When gaseous MoCl4Br (name: bromotetrachloromolybdenum) is calculated with CCSD(T)//ωB97X-D3(BJ) (remark: not checked against measurements; a large triples correction), the first vertical ionization energy is 9.06 eV.
When the band of the Al-O stretch of OH bonded to Al (mixed with the motion of the slab's own bonds; the higher in wavenumber of 2 such; one mode per cell) at the reacting site before the step O-H* + HfCl4 → O-HfCl3* + HCl on amorphous Al2O3 with 7.2 OH per nm² (1.1 nm² cell) is calculated with PBEsol (remark: such values missed their lab check in r2SCAN+rVV10; one small patch, and a learned potential made the glass; other bonds also changed, which the equation doesn't show), the harmonic vibrational frequency is 808 cm⁻¹.
We ran r2SCAN ΔSCF on r2SCAN+rVV10 geometries on a surface O atom (bonded to H and Si, and to Fe of the adsorbate; level with the adsorbate-free surface's top heavy atom) beside the adsorbed product of the step O-H* + Fe(iPr-amd)2 → O-Fe(iPr-amd)* + HiPr-amd (iPr-amd = N,N'-diisopropylacetamidinato) on α-cristobalite SiO2(101) surface with 4.9 single silanol groups per nm² (surface concentration Γ = 0.61 nm⁻²) (remark: its lab check passed, but had no case like this; the product may have lower forms) and found that its initial-state part of BE(O 1s) − BE(substrate O 1s) is 0.94 eV.
We ran HSE06 ΔSCF on r2SCAN+rVV10 geometries on a surface Hf atom (bonded to 6 O, and to O of the adsorbate; 1.4 Å below the adsorbate-free surface's top heavy atom; one of 2 alike) beside reacted CF3COOH (split into C2F3O2 (on Hf) and H (on O)) on bare monoclinic HfO2(-111) (coverage 0.76 per nm²) (remark: its lab check passed, but had no case like this; its calibration, in a metal, may not carry over; other products may be lower; less sure for a transition metal in a compound) and found that its Hf 4f7/2 binding energy (referenced to the vacuum level of the adsorbate-free surface, calibrated to one measured line) is 21.59 eV.
When an O atom (bonded to 2 Ga and 1 Zn at 1.85 to 1.92 Å) in amorphous gallium-zinc oxide (2:1 Ga:Zn) (melt-quench model no. 8, without defects) is calculated with HSE06 on r2SCAN geometries (remark: such values missed their lab check; a learned potential made the glass), the ¹⁷O QCC (C_Q) is 5.16 MHz.
When Li in solid solution in hexagonal niobium disilicide (NbSi2) (P6_222) (Δμi ≤ 0 and vacancy E_f ≥ 0 as the only bounds on the rich limits, no limits from other compounds) is calculated with r2SCAN (remark: this method missed its lab check), the activation energy for Si-vacancy-mediated diffusion at equilibrium under Nb-rich conditions, referenced to the most stable site is 2.37 eV and the activation energy for Si-vacancy-mediated diffusion at equilibrium under Si-rich conditions, referenced to the most stable site is 3.26 eV.
When the aqueous cleavage of the Si-O bond of SiF3-OAl(OH)3⁻ (a cluster model of a silicate of Al) by F⁻ (extra explicit waters: 3, etchant: 1 M, mechanism: associative) is calculated with ωB97M-V/SMD//B3LYP-D4 (remark: this method missed its lab check; continuum solvation is poor at so high a charge; the metal has fewer neighbors than in many solids, so may react far more easily than its film; the metal may hold too few waters; forms with a further bridge, which can be much lower, were left out), the ΔG‡ at 25 °C (maximum rise in G from the reactants or any prior minimum) is 48.3 kJ mol⁻¹ and the log10(k_Eyring/s⁻¹) per bond at 25 °C with 1 mol/L etchant is 4.3.
We ran HSE06 ΔSCF on r2SCAN geometries on the nearest metal to an H on metal at an O vacancy holding one H (charge +1) in amorphous In-Ga-Zn-O (In:Ga:Zn = 2:1:2) (remark: not checked against measurements; a learned potential made the glass; without the cell's charged background, about 0.2 eV higher per unit of positive charge; some sites include a lasting rearrangement of the glass) and found that its average Ga 2p binding energy shift for 9 sites occupied by Ga, with respect to the Ga average in the defect-free film is 0.34 eV, its minimum Ga 2p core-level shift (CLS) across 9 Ga sites, referenced to the mean Ga binding energy in the defect-free film is 0.13 eV, its Ga 2p core-level binding energy shift relative to the Ga average in the defect-free film (maximum over 9 sites where the atom is Ga) is 0.51 eV, its average In 3d binding energy shift for 4 sites occupied by In, with respect to the In average in the defect-free film is 0.07 eV, its minimum In 3d core-level shift (CLS) across 4 In sites, referenced to the mean In binding energy in the defect-free film is -0.15 eV and its In 3d core-level binding energy shift relative to the In average in the defect-free film (maximum over 4 sites where the atom is In) is 0.31 eV.